Simulation summary

SrTaGe3 in P63/mmc, no. 194
functional: DFT-r2SCAN
atomic volume: 21.1 A^3/atom

CaPd2Zn3 in P6/mmm, no. 191
functional: DFT-r2SCAN
atomic volume: 17.3 A^3/atom

CdIrF6 in R-3, no. 148
functional: DFT-r2SCAN
atomic volume: 14.0 A^3/atom

Mn4As6S3 in R3m, no. 160
functional: DFT-r2SCAN
atomic volume: 19.6 A^3/atom

Cu6AmO8Cl in Fm-3m, no. 225
functional: r2SCAN+U
atomic volume: 12.4 A^3/atom

CaAu8Sn2 in Immm, no. 71
functional: DFT-r2SCAN
atomic volume: 21.0 A^3/atom

NbV2Se4S2 in P3m1, no. 156
functional: r2SCAN+rVV10
atomic volume: 20.9 A^3/atom

Y4PdPt2 in R-3m
functional: DFT-r2SCAN
atomic volume: 23.7 A^3/atom

SrMgZn in P4/nmm, no. 129
functional: DFT-r2SCAN
atomic volume: 28.1 A^3/atom

Sr2Ni4Ga3Sn in P-4m2, no. 115
functional: DFT-r2SCAN
atomic volume: 18.4 A^3/atom

CaRhPdSn2 in P4/nmm, no. 129
functional: DFT-r2SCAN
atomic volume: 21.7 A^3/atom

CrPd9Zn2 in P4/mmm
functional: DFT-r2SCAN
atomic volume: 14.6 A^3/atom

Ba3YMo2O9 in Cm
functional: r2SCAN+U
atomic volume: 14.5 A^3/atom

BaPdPtZn in R3m, no. 160
functional: DFT-r2SCAN
atomic volume: 23.5 A^3/atom

Cs4AcPa3O12 in Im-3m, no. 229
functional: DFT-r2SCAN
atomic volume: 18.5 A^3/atom

Hf3Ni3Sb4 in I-43d, no. 220
functional: DFT-r2SCAN
atomic volume: 18.5 A^3/atom